DFT results

Formula; Symmetry; Case; Functional; Remark; Result
O vacancy near the interface of HfO2/SiO2 on Si(001) (model 2); -; 1.0 Å from the upper (001) face of Si, interface 1, into amorphous SiO2; DFT-HSE06; "one site in one model; a metastable level; this method missed its lab check"; transition level above valence band of Si (+2/+1) 0.22 eV
HfZrO4; Pc; Co on Hf's site, polar orthorhombic phase, Hf and Zr in alternate (001) planes, charge +1, spin 1, about C1 symmetry, nucleus: Co with 6 O at 1.85 to 1.95 Å, part of the defect and with the most spin; DD-PBE0 on HSE06 geometries; "not checked against measurements; a lower, rearranged state exists; the ground state is unsure"; quadrupole coupling eQVzz/h of ⁵⁹Co -119 MHz
cubic In2O3; -; F_i–Zr_In, charge +1, spin 1/2, on the In site with 6 O at a mean 2.19 Å, about C1 symmetry, nucleus: F with 1 Zr at 2.09 Å, 1 In at 2.17 Å and 1 O at 2.23 Å, part of the defect, 2.23 Å from the atom with the most spin; r²SCAN on HSE06 geometries; a lower, rearranged state exists; net spin on the atom (in its Voronoi cell) 0.076 electrons
GaN capped with Si3N4 on its polar surfaces; -; "N atom (bonded to 4 Si at 1.77 to 1.96 Å; 3.4 Å from the defect's centre; 3.6 Å into the amorphous Si3N4 from the interface at the Ga face (0001) of GaN) at an N vacancy (charge +3; 5.3 Å into the amorphous Si3N4 from the interface at the N face (000-1) of GaN) in a stack"; PBEsol ΔSCF on HSE06 geometries; "atoms' shifts narrowly missed their lab check; one small model of the interface; includes a wider rearrangement of the stack; includes this model's interface dipole"; "core-level N 1s binding-energy shift (relative to the mean line inside the GaN without the defect) 2.11 eV; initial-state part of the N 1s shift (relative to the mean line inside the GaN without the defect) 1.60 eV; final-state (screening) part of the N 1s shift (relative to the mean line inside the GaN without the defect) 0.51 eV"
Si0.5Ge0.5(100)-(2×1):Cl (one Cl per dimer atom); -; "etch step H(g) → H (on the site's neighbour Ge), with the surface's Si-Ge parted (the first reaction of H• near the Si-Ge back bond of (*Ge)2SiCl2; once the site has reacted with 1 Cl2), near the site: one Ge that starts bonded to Si at 2.37, Si at 2.39, Si at 2.42 and Ge at 2.47 Å, 1.22 nm² cell"; r²SCAN+rVV10; "includes the strain of a crowded layer; its k-points omit Γ, so the gap may be too wide; one random arrangement of the alloy"; "highest occupied level of the slab (before the step, relative to vacuum) -6.28 eV; lowest unoccupied level of the slab (before the step, relative to vacuum) -4.81 eV"
non-crystalline In–Ga–Zn oxide with [In]:[Ga]:[Zn] = 1:3:6; -; "Zn atom (bonded to 4 O; 3.53 Å from the defect) at an O vacancy holding one H (charge +1; as H on metal; the missing O was bonded to 2 Ga and 2 Zn; nearest metals Zn at 1.8 Å, Ga at 1.9 Å, Ga at 2.4 Å, Zn at 2.4 Å and Ga at 3.5 Å)"; HSE06 on r²SCAN geometries; "such values missed their lab check; a learned potential made the glass"; quadrupole coupling C_Q of ⁶⁷Zn 15.2 MHz
non-crystalline In–Ga–Zn oxide with [In]:[Ga]:[Zn] = 4:1:1; -; "O atom (bonded to 4 In; to 3 In without the defect; 3.15 Å from the defect) at an O vacancy (charge +2; the missing O was bonded to 3 In; nearest metals In at 2.3 Å, In at 2.4 Å, In at 2.8 Å, In at 3.6 Å and In at 3.6 Å)"; LAK on r²SCAN geometries; "such values missed their lab check; a learned potential made the glass; includes a lasting rearrangement of the glass; the sign means little, as η is near 1"; quadrupole coupling C_Q of ¹⁷O -2.59 MHz
amorphous InGaZnO4 with an areal OH density of 6.9 groups/nm²; -; reaction O-H* + Si(OEt)4 → O-Si(OEt)3* + EtOH (first ligand exchange), lateral cell area of 1.16 nm²; RPBE//r²SCAN+rVV10; "r2SCAN+rVV10 missed its lab check on barriers; one patch of a glass that a learned potential made"; reverse barrier (largest rise from a minimum to a saddle) 1.32 eV
an extra Au atom in amorphous Ti47N33O20; -; relaxed from the largest voids, mean over sites; PBEsol on r²SCAN geometries; "not checked against measurements; a learned potential made the glass"; solution energy (against bulk Au) 1.55 eV
baddeleyite (ZrO2); -; Ga_Zr–Al_Zr, charge -1, spin 1/2, about C1 symmetry, nucleus: Zr with 7 O at 2.05 to 2.35 Å, 4.89 Å from the atom with the most spin; DFT-HSE06; this charge is never the stable one; "quadrupole coupling eQVzz/h of ⁹¹Zr -39.7 MHz; field-gradient asymmetry η 0.76; net spin on the atom (in its Voronoi cell) 0.001 electrons"
zinc-blende GaAs; F-43m; vacancy of Ga next to interstitial H, net spin 2 μB at charge 0 and 1 μB at charge -1; DD-r²SCAN; "the spin is unsure; such values missed their lab check"; "effective phonon energy (charge 0, along the 0/-1 configuration coordinate) 10 meV; relaxation energy (charge -1, from the geometry of charge 0) 0.15 eV; Huang Rhys factor (charge -1, from the geometry of charge 0) 11; effective phonon energy (charge -1, along the 0/-1 configuration coordinate) 13 meV; emission width at 0 K (electron capture at charge 0) 0.10 eV"
MoCl5 adsorbed on chlorinated rutile TiO2(110) with 2.6 terminal and 2.6 bridging Cl per nm²; -; molecular adsorbate, areal density 0.87 nm⁻²; rev-vdW-DF2//r²SCAN+rVV10; "not checked against measurements; depends on the slab's thickness"; adsorption energy (negative if bound) -0.88 eV